RuY7O12 in No. 1 (close pair) was studied in CHGNet 0.3.0 (machine-learned potential) (remark: doubtful: the cells may differ in a second way, such as a distortion that only some of them made, so their differences needn't come from the stated change), where its pair interaction energy (negative = attractive) equals 0.247 eV. GaAl11Cu2Ti2 in No. 12 (middle pair) was studied in CHGNet 0.3.0 (machine-learned potential) (remark: doubtful: the cells may differ in a second way, such as a distortion that only some of them made, so their differences needn't come from the stated change), where its pair interaction energy (negative = attractive) equals -0.009 eV. Within hybrid DFT (HSE06), Cu2BaRb9Sb4 in No. 1 (middle pair) (remark: doubtful: it includes the strain energy of another functional's geometry) is found to have a pair interaction energy (negative = attractive) of -0.901 eV. Within r²SCAN+SOC, SnAl8Sr9Si18 in No. 12 (close pair) (remark: doubtful: it includes the strain energy of another functional's geometry) is found to have a pair interaction energy (negative = attractive) of 0.063 eV. Within PET-OMAD-S (machine-learned potential), Sn2Au9W in No. 1 (middle pair) is found to have a pair interaction energy (negative = attractive) of -0.222 eV. Within r²SCAN+rVV10, Zr6Hf2AsP7 in No. 42 (close pair) (remark: doubtful: the reference from which the result counts may be unsound) is found to have a pair interaction energy (negative = attractive) of -0.023 eV. BiV5Zr6C2 in No. 8 (close pair) was studied in r²SCAN+rVV10+SOC (remark: doubtful: it includes the strain energy of another functional's geometry), where its pair interaction energy (negative = attractive) equals 0.078 eV. Within hybrid DFT (HSE06), Au3Pd22Cu2Y9 in No. 1 (close pair) (remark: doubtful: it includes the strain energy of another functional's geometry) is found to have a pair interaction energy (negative = attractive) of 0.084 eV. Cd7MnAs16 in No. 5 (far pair) was studied in PET-OMat-S (machine-learned potential), where its pair interaction energy (negative = attractive) equals -0.016 eV. Within HSE06+D3(BJ), Ga8BiSe7 in Aem2 (far pair) (remark: doubtful: it includes the strain energy of another functional's geometry) is found to have a pair interaction energy (negative = attractive) of -0.017 eV. Within hybrid DFT (HSE06), Zr7SnNb2C4N6 in Cm (middle pair) (remark: doubtful: it includes the strain energy of another functional's geometry) is found to have a pair interaction energy (negative = attractive) of -0.236 eV. Ca6Mg3Cu10Au2Ga9 in C222 (close pair) was studied in HSE12s (remark: doubtful: it includes the strain energy of another functional's geometry), where its pair interaction energy (negative = attractive) equals 0.025 eV. Mg2Ca7SN5 in No. 1 (far pair) was studied in PBEsol+D3(BJ) (remark: doubtful: it includes the strain energy of another functional's geometry), where its pair interaction energy (negative = attractive) equals 0.039 eV. Within PET-OMat-S (machine-learned potential), CoSi31 in P1 (far pair) (remark: doubtful: a label or description may not fit the structure that was computed) is found to have a pair interaction energy (negative = attractive) of 0.196 eV. GaIr8Nb2Y4Si5 in No. 5 (close pair) was studied in PET-OMat-S (machine-learned potential), where its pair interaction energy (negative = attractive) equals 0.055 eV. Within DFT (LDA), Al7Au16Ge in No. 123 (far pair) (remark: doubtful: it includes the strain energy of another functional's geometry) is found to have a pair interaction energy (negative = attractive) of 0.042 eV. Cd2Al10Ag3Au9Sr6 in No. 3 (close pair) was studied in HISS (remark: doubtful: it includes the strain energy of another functional's geometry), where its pair interaction energy (negative = attractive) equals 0.077 eV. Within optB88-vdW, Al4Ga4ON7 in No. 8 (close pair) (remark: doubtful: it includes the strain energy of another functional's geometry) is found to have a pair interaction energy (negative = attractive) of 0.457 eV. Tl12Li3S2F13 in No. 1 (far pair) was studied in hybrid DFT (HSE06) (remark: doubtful: it includes the strain energy of another functional's geometry), where its pair interaction energy (negative = attractive) equals -3.941 eV. Ag2Zn10Cu12Au3 in No. 42 (middle pair) was studied in DFT-PBEsol (remark: doubtful), where its pair interaction energy (negative = attractive) equals -0.100 eV. Within DFT-PBEsol, Hg2B23P10As10Sb5 in No. 1 (close pair) is found to have a pair interaction energy (negative = attractive) of -1.746 eV. Ga7Al7O12F2 in R-3 (far pair) was studied in DFT (r2SCAN) (remark: doubtful), where its pair interaction energy (negative = attractive) equals 0.319 eV. Ni11AsSi4 in No. 40 (far pair) was studied in hybrid DFT (HSE06) (remark: doubtful: it includes the strain energy of another functional's geometry), where its pair interaction energy (negative = attractive) equals 0.581 eV. Within hybrid DFT (HSE06), Co7MnIr4W4 in No. 6 (middle pair) (remark: doubtful: it includes the strain energy of another functional's geometry) is found to have a pair interaction energy (negative = attractive) of 0.232 eV.